Q: What does r²SCAN+rVV10 give for ZrO2 (polar orthorhombic, Pca2_1) with Al on 6.25% of cation sites and O-site vacancies of which 1.56% of O sites are compensating and 3.12% uncompensated (cell and ions relaxed to zero stress, single Zr30Al2O61 SQS cell) (remark: not checked against measurements)?
A: The lattice parameter a is 5.244 Å, the b is 5.035 Å and the lattice parameter c is 5.045 Å.